- FrY₂CuS₄ (francium yttrium copper sulfide) (space group Cmcm): r²SCAN Bader partial charge averaged over Fr sites 0.80 e, Bader partial charge averaged over Y sites 2.03 e, Bader partial charge averaged over Cu sites 0.47 e, Bader partial charge averaged over S sites -1.33 e
- Sr2BiFeO6 (space group P21/c): r²SCAN+U Bader partial charge averaged over Sr sites 1.63 e, Bader partial charge averaged over Bi sites 2.54 e, Bader partial charge averaged over Fe sites 1.95 e, Bader partial charge averaged over O sites -1.29 e
- SnAs4S7 (space group P21/m): r²SCAN+rVV10 Bader partial charge averaged over Sn sites 1.13 e, Bader partial charge averaged over As sites 0.89 e, Bader partial charge averaged over S sites -0.67 e
- ordered ScSb₀.₂As₀.₈ (space group I4/m): r²SCAN Bader partial charge averaged over Sc sites 1.66 e, Bader partial charge averaged over Sb sites -1.51 e, Bader partial charge averaged over As sites -1.69 e
- LaPt₃Ge (lanthanum platinum germanide) (space group I4mm): r²SCAN Bader partial charge averaged over La sites 1.69 e, Bader partial charge averaged over Pt sites -0.73 e, Bader partial charge averaged over Ge sites 0.49 e
- Ca₂MgNi₄Ge₃ (calcium magnesium nickel germanide) (space group P4̄m2): r²SCAN Bader partial charge averaged over Ca sites 1.39 e, Bader partial charge averaged over Mg sites 1.49 e, Bader partial charge averaged over Ni sites -0.66 e, Bader partial charge averaged over Ge sites -0.55 e
- intermetallic Ba₂SrAl₂Sn₂ (space group Immm): r²SCAN Bader partial charge averaged over Ba sites 1.16 e, Bader partial charge averaged over Sr sites 1.38 e, Bader partial charge averaged over Sn sites -1.96 e
- intermetallic La₄Ni₂Pd₅ (space group P2/m): r²SCAN Bader partial charge averaged over La sites 1.47 e, Bader partial charge averaged over Ni sites -0.69 e, Bader partial charge averaged over Pd sites -0.90 e
- ZnBeTe₂ (zinc beryllium telluride) (space group Pmc2₁): r²SCAN+rVV10 Bader partial charge averaged over Zn sites 0.58 e, Bader partial charge averaged over Be sites 1.55 e, Bader partial charge averaged over Te sites -1.07 e
- intermetallic Au₅Zn₂Al (space group Pbam): r²SCAN Bader partial charge averaged over Au sites -0.67 e, Bader partial charge averaged over Zn sites 0.66 e, Bader partial charge averaged over Al sites 2.02 e
- Sr₂PdCuAs₄ (strontium palladium copper arsenide) (space group Amm2): r²SCAN Bader partial charge averaged over Sr sites 1.44 e, Bader partial charge averaged over Pd sites -0.39 e, Bader partial charge averaged over Cu sites 0.06 e, Bader partial charge averaged over As sites -0.64 e
- intermetallic Sr₂MgNi₄Sn₃ (space group P4̄m2): r²SCAN Bader partial charge averaged over Sr sites 1.37 e, Bader partial charge averaged over Mg sites 1.43 e, Bader partial charge averaged over Ni sites -0.78 e, Bader partial charge averaged over Sn sites -0.34 e